DFT results

Cd2SO4 (P2/c, monoclinic) | HSEsol | computed band gap E_g 2.54 eV
HfCu4Cd (F-43m) | DFT (LDA) | density of electronic states g(E) within roughly 0.2 eV on either side of the Fermi level 0.145 states/eV per atom
TiPSe (Immm, orthorhombic) | MS0 (remark: doubtful: it includes the strain energy of another functional's geometry) | formation energy per atom -0.98 eV per atom
ZrTaSTe3 (P3m1), -3% biaxial strain in the (0001) plane | r2SCAN+D3(BJ) | atomic volume 25.6 Å³ per atom